Computed values

[RPBE + defect scattering theory] YSi (Cmcm, No. 63), substitutional N (N_Si) in the off-centre configuration (remark: not checked against measurements; another form has nearly the same energy): Δρ_0,avg/c in the dilute limit = 69.0 μΩ cm per at.%